WRuO4 (Cmmm), -2% biaxial strain in the (010) plane | PBEsol | electronic density of states near the Fermi level (within about 0.2 eV) 0.428 states/eV per atom | total energy per atom referenced to zero strain 19.94 meV atom⁻¹ | half-trace of the in-plane stress tensor (compression negative) -15.44 GPa